crystal, space group, method, remark, total magnetic moment per atom [Bohr magnetons per atom]
AlTe2, C2/m, optB88-vdW, -, 0.0
MoRuSi, Pnma, r2SCAN meta-GGA, -, 0.0
CaThGe3, Pmmn, r2SCAN meta-GGA, -, 0.0
MgNiCu, Imma, r2SCAN meta-GGA, -, 0.0
RbAlF4, P4/mbm, r2SCAN meta-GGA, -, 0.0
MgCN2, P63/mmc, r2SCAN meta-GGA, -, 0.0
Ba2PdH, P4/mmm, r2SCAN meta-GGA, the magnetic order is undecided, 0.0
BaMgSbF, P4/nmm, r2SCAN+rVV10, -, 0.0
Sc2RhGa, Fm-3m, r2SCAN meta-GGA, -, 0.0
Pd3Tl2S2, R-3m, r2SCAN+rVV10, -, 0.0
Mg4Cu3Sn4, P-4m2, r2SCAN meta-GGA, -, 0.0
Sr2CoMnO6, Fm-3m, r2SCAN+U, -, 0.7
Ca2ZrTiO6, R3, r2SCAN meta-GGA, -, 0.0
HfBr2F2, P4/mmm, r2SCAN+rVV10, -, 0.0
CdP2O6, C2/c, r2SCAN meta-GGA, -, 0.0
Cs4ZnO3, Aea2, r2SCAN meta-GGA, -, 0.0
PbBi2O6, P312, r2SCAN+rVV10, -, 0.0
Cu3GeS3Br, Pm, r2SCAN meta-GGA, -, 0.0
ScNbO4, P-421m, r2SCAN meta-GGA, -, 0.0
SrSm2S2F4, P4/nmm, r2SCAN meta-GGA, 4f moments left out, 0.0
ordered Na0.5Li0.5BaVO4, P-3m1, r2SCAN meta-GGA, -, 0.0
Ba2Ru2HgAs2, I4/mmm, r2SCAN meta-GGA, -, 0.0
Li2PtGe2Si, Cmcm, r2SCAN meta-GGA, -, 0.0
Cu2Al2SeS3, C2, HSE06+D3, -, 0.0